crystal  space group  system  theory  remark  result
ferroelectric LiNbO$_{3}$  -  niobium-site tantalum ($\mathrm{Ta_{Nb}}$)  DD-RSH-CAM  spin-orbit coupling matters here, and is left out; less sure for a partly filled d or f shell; the carriers may be the host's own; a charge may not be stable  (4+/0) charge transition level above the VBM 1.91 eV; (4+/0) charge transition level below the CBM 4.38 eV
HfZrO4  P21  La on Zr's site, an ordered alloy  r²SCAN with HSE06 band edges + a polaron self-interaction correction  less sure for a partly filled d or f shell; the host's gap may be too narrow; this method missed its lab check  (0/1-) charge transition level above the VBM 0.89 eV; (0/1-) charge transition level below the CBM 4.82 eV
alpha-quartz SiO2  P3221  Be on Si's site, net spin 1 μB at charge +1 and 0 μB at charge 0  HSE06  the same atoms are lower as another defect; the spin is unsure  (1+/0) charge transition level above the VBM 0.69 eV; (1+/0) charge transition level below the CBM 7.14 eV
cubic Sc$_{2}$O$_{3}$  Ia$\bar{3}$  oxygen-site arsenic ($\mathrm{As_{O}}$)  HSE06  a charge may not be stable; the host's gap may be too narrow; not checked against measurements  (4+/3+) charge transition level above the VBM 2.02 eV; (4+/3+) charge transition level below the CBM 3.69 eV
corundum (Al$_{2}$O$_{3}$)  -  gold interstitial ($\mathrm{Au_{i}}$), overall spin moment 1 μB when the defect charge is 0, 0 μB when it is -1  r2SCAN  one charge is never the lowest (negative U); this method missed its lab check  (0/1-) charge transition level above the VBM 4.60 eV; (0/1-) charge transition level below the CBM 2.55 eV
freestanding monolayer 2H-WSe2 with N2 at the Se site  -  -  HSE06  the same atoms are lower as another defect; a charge is only barely stable; such values missed their lab check  (0/1-) charge transition level above the VBM 2.00 eV; (0/1-) charge transition level below the CBM 0.08 eV; vacuum-referenced (0/-1) charge transition level -3.47 eV; (1-/2-) charge transition level above the VBM 2.45 eV; (1-/2-) charge transition level below the CBM -0.38 eV; vacuum-referenced (-1/-2) charge transition level -3.02 eV
Sn on Mo's site beside a vacancy of S in free-standing monolayer 2H-MoS2  -  -  rev-vdW-DF2  such values missed their lab check  (1+/0) charge transition level above the VBM 0.06 eV; (1+/0) charge transition level below the CBM 1.67 eV; vacuum-referenced (+1/0) charge transition level -6.10 eV; (0/1-) charge transition level above the VBM 0.96 eV; (0/1-) charge transition level below the CBM 0.77 eV; vacuum-referenced (0/-1) charge transition level -5.20 eV
Dy$_{2}$O$_{3}$  Ia$\bar{3}$  phosphorus interstitial ($\mathrm{P_{i}}$)  G0W0@r²SCAN + r²SCAN relaxation energies  a lower state may be missing; an unsure finite-size correction; the host's gap may be too narrow; not converged with the cell's size; not checked against measurements; 4f levels left out  (3+/1+) charge transition level above the VBM 3.44 eV
ScAl$_{7}$N$_{8}$  Cm  iron interstitial ($\mathrm{Fe_{i}}$), chemically ordered alloy  HSE06  a lower state may be missing; less sure for a partly filled d or f shell; the host's gap may be too narrow; this method missed its lab check  (0/1-) charge transition level above the VBM 5.05 eV; (0/1-) charge transition level below the CBM 0.33 eV
c-BN  -  copper interstitial ($\mathrm{Cu_{i}}$)  HSE06  a lower state may be missing; not converged with the cell's size; less sure for a partly filled d or f shell; the host's gap may be too narrow; this method missed its lab check  (1+/1-) charge transition level above the VBM 4.05 eV; (1+/1-) charge transition level below the CBM 1.74 eV
wurtzite BeO  -  oxygen-site phosphorus ($\mathrm{P_{O}}$)  r²SCAN with HSE06 band edges  a charge may not be stable; the host's gap may be too narrow; this method missed its lab check  (2+/1+) charge transition level above the VBM 3.04 eV; (2+/1+) charge transition level below the CBM 6.52 eV; (1+/0) charge transition level above the VBM 3.12 eV; (1+/0) charge transition level below the CBM 6.44 eV
Ge$_{4}$Se$_{3}$S  P$\bar{1}$  carbon interstitial ($\mathrm{C_{i}}$), chemically ordered alloy  r²SCAN+rVV10 with HSE06 band edges  a lower state may be missing; a charge may not be stable  (2+/1+) charge transition level above the VBM 0.19 eV; (2+/1+) charge transition level below the CBM 1.26 eV; (1+/0) charge transition level above the VBM 0.31 eV; (1+/0) charge transition level below the CBM 1.14 eV; (0/1-) charge transition level above the VBM 0.38 eV; (0/1-) charge transition level below the CBM 1.08 eV
ferroelectric orthorhombic HfO$_{2}$  -  oxygen-site fluorine ($\mathrm{F_{O}}$), 3-fold Hf-coordinated O site, mean distance 2.10 Å, total magnetic moment 1 μB for q = 0 and 0 μB for q = -1, metastable configuration for q = 0  DD-r²SCAN  one charge is never the lowest (negative U)  (0/1-) charge transition level above the VBM 5.87 eV; (0/1-) charge transition level below the CBM 1.01 eV
free-standing single layer of 1T-HfS$_{2}$ with one Hf atom missing  -  -  r²SCAN+rVV10 + SOC  the same atoms are lower as another defect; one charge is never the lowest in HSE06 (negative U); such values missed their lab check  (2+/1+) charge transition level above the VBM -0.11 eV; (2+/1+) charge transition level below the CBM 1.67 eV; vacuum-referenced (+2/+1) charge transition level -6.75 eV
alpha-Si$_{3}$N$_{4}$  P31c  tantalum interstitial ($\mathrm{Ta_{i}}$)  HSE06  a lower state may be missing; spin-orbit coupling matters here, and is left out; less sure for a partly filled d or f shell; the host's gap may be too narrow; this method missed its lab check  (3+/2+) charge transition level above the VBM 2.04 eV; (3+/2+) charge transition level below the CBM 4.09 eV; (2+/1+) charge transition level above the VBM 2.73 eV; (2+/1+) charge transition level below the CBM 3.40 eV; (1+/1-) charge transition level above the VBM 4.65 eV; (1+/1-) charge transition level below the CBM 1.48 eV
N-doped amorphous Ga-Zn-O (one N_O, Ga:Zn = 1:1)  -  on a host O site, original nearest neighbours Ga (1.84 Å), Ga (1.86 Å) and Zn (1.94 Å)  r2SCAN  a learned potential made the glass; not checked against measurements, and a related check on crystals missed; one site in one model  (1+/1-) charge transition level above the VBM 0.48 eV
ferroelectric LiTaO$_{3}$  -  tantalum-site carbon ($\mathrm{C_{Ta}}$)  r²SCAN with HSE06 band edges  the host's gap is unsure; the carriers probably lie mostly on the host's atoms; this method missed its lab check  (3+/1-) charge transition level above the VBM 1.69 eV; (3+/1-) charge transition level below the CBM 3.75 eV
an extra Tl atom in hydrogenated amorphous silicon nitride (SiN:H) with 20% H  -  mean over cells' lowest sites  PBEsol on r²SCAN geometries  not checked against measurements; the glass is a bond-switching model; the guest binds to a flaw of the glass in some cells  (3+/1+) charge transition level above the VBM 0.29 eV; (1+/0) charge transition level above the VBM 2.67 eV
GaN  -  phosphorus interstitial ($\mathrm{P_{i}}$)  DD-RSH-CAM  a lower state may be missing; this method missed its lab check  (3+/1+) charge transition level above the VBM 2.06 eV; (3+/1+) charge transition level below the CBM 1.57 eV; (1+/0) charge transition level above the VBM 2.15 eV; (1+/0) charge transition level below the CBM 1.48 eV; (0/1-) charge transition level above the VBM 3.22 eV; (0/1-) charge transition level below the CBM 0.42 eV
Si  -  hydrogen-oxygen pair ($\mathrm{H_{i}}$–$\mathrm{O_{i}}$), overall spin moment 0 μB when the defect charge is +1, 1 μB when it is 0  r2SCAN  one charge is never the lowest (negative U); this method missed its lab check  (1+/0) charge transition level above the VBM 0.64 eV; (1+/0) charge transition level below the CBM 0.14 eV
ordered inverse spinel Zn$_{2}$SnO$_{4}$  P4$_{1}$22  zinc-site lanthanum ($\mathrm{La_{Zn}}$), substitutional on Wyckoff letter c (multiplicity 4), oxygen coordination number 4, mean neighbour distance 1.99 Å  r²SCAN with HSE06 band edges + a hydrogenic model with r²SCAN's band mass  less sure for a partly filled d or f shell; the host's gap may be too narrow; this method missed its lab check  (1+/0) charge transition level above the VBM 3.24 eV; (1+/0) charge transition level below the CBM 0.03 eV
an extra Pb atom in amorphous Al2O3  -  mean over cells' lowest sites  r²SCAN+rVV10 on r²SCAN geometries  not checked against measurements; a learned potential made the glass; charge or spin leaves the guest in some cells  (2+/0) charge transition level above the VBM 2.88 eV
rutile (TiO$_{2}$)  -  oxygen-site selenium ($\mathrm{Se_{O}}$)  DD-RSH-CAM  -  (4+/0) charge transition level above the VBM 2.86 eV; (4+/0) charge transition level below the CBM 1.21 eV
Ta on Zr's site in free-standing monolayer 1T-ZrS2  -  -  dielectric-dependent range-separated hybrid r²SCAN  such values missed their lab check  (1+/0) charge transition level above the VBM 1.95 eV; (1+/0) charge transition level below the CBM 0.90 eV; vacuum-referenced (+1/0) charge transition level -5.55 eV; (0/1-) charge transition level above the VBM 2.41 eV; (0/1-) charge transition level below the CBM 0.45 eV; vacuum-referenced (0/-1) charge transition level -5.10 eV